Calculated properties

gaseous MoCl3(NMe2), name: trichloro(dimethylamido)molybdenum by ωB97X-D3(BJ) → largest Cl–Mo–N bond angle 111 deg
pristine (001) facet of C54-type TiSi2, C atom (bonded to H, O and 2 C) of intact adsorbed iPrOH, coverage 0.64 per nm² by PBEsol ΔSCF on r2SCAN+rVV10 geometries (remark: its lab check passed, but had no case like this; the thin slab distorts; the surface is metastable, as it has a lower form) → E_B(C 1s) (E_F = 0, calibrated to one experimental line) 287.44 eV
NiSi (nickel monosilicide) [Pnma, no. 62], MnP-type structure, axes b < a < c, in compression along [100], other stresses relaxed by DFT (r2SCAN) → change in volume when compressed to 12% strain -3.9 %, change in volume when compressed to 12.5% strain -3.3 %, change in volume when compressed to 12.8% strain -2.5 %, change in volume when compressed to 13% strain -0.2 %, change in volume when compressed to 14% strain -0.1 %
amorphous In-Ga-Zn oxide (In:Ga:Zn = 2:1:3), In atom (bonded to 5 O; 3.92 Å from the defect) at an O vacancy (charge 0; the missing O was bonded to 1 In, 2 Ga and 1 Zn; nearest metals Ga at 1.5 Å, In at 1.9 Å, Zn at 2.0 Å, Ga at 2.4 Å and In at 3.2 Å) by DFT (r2SCAN) (remark: not checked against measurements; a learned potential made the glass; with the core hole its sign may differ) → initial-state In 1s binding energy relative to the average for indium in the defect-free film 0.34 eV, In 1s binding energy shift in the initial-state approximation, relative to the same atom without the defect 0.04 eV
reaction MoO2(acac)2(g) + 1/6 O3(g) → Mo(s) + 7/2 CH3CHO(g) + 3 CO(g), acac: acetylacetonate by rev-vdW-DF2 (remark: this method missed its lab check, putting depositions too far uphill) → electronic energy change of the reaction, ΔE 5.47 eV, reaction Gibbs energy at 200 °C with all gaseous species at partial pressures of 1 bar 0.76 eV, reaction Gibbs energy at 300 °C with all gaseous species at partial pressures of 1 bar -0.13 eV, reaction Gibbs energy at 400 °C with all gaseous species at partial pressures of 1 bar -1.00 eV
reaction of adsorbed RuO3(OH) with adsorbed H to form adsorbed RuO3 and adsorbed H2O on the Al-terminated (100) facet of RuAl by harmonic transition-state theory on RPBE//rev-vdW-DF2 (remark: a much lower path may exist; probably too high; only an estimate, as no saddle converged) → log10 of the forward rate constant in site⁻¹ s⁻¹ at 200 °C and unit coverages -10.0, log10 of the forward rate constant in site⁻¹ s⁻¹ at 300 °C and unit coverages -5.7, log10 of the forward rate constant in site⁻¹ s⁻¹ at 400 °C and unit coverages -2.6, log10(k_rev/s⁻¹) at 300 °C, per site at unit coverages 3.3
amorphous HfO2 with 6.7 OH per nm², reaction TiCl4 → TiCl3* + Cl*, 1.19 nm² cell by r2SCAN+rVV10 (remark: one patch of a glass that a learned potential made; other bonds change too) → Ti-O distance of the bond formed in the reaction, in the product geometry 1.69 Å, Cl-Hf distance of the bond formed in the reaction, in the product geometry 2.63 Å
beta-silicon nitride, B_{i} diffusion, path: the lowest for long-range travel along one line, charge +1 by DFT (PBEsol) (remark: not checked against measurements) → lowest principal value of the migration dipole tensor, P_saddle − ⟨P_ground⟩ with the ground state averaged over its orientations (positive when it dilates the lattice) 1.3 eV, ΔP_2 (ΔP_1 ≤ ΔP_2 ≤ ΔP_3), principal values of the saddle-point elastic dipole minus the orientation-averaged ground-state dipole, positive = expansive 4.9 eV, highest principal value of the activation elastic dipole tensor (saddle point minus orientation-averaged ground state, positive for expansion) 21.5 eV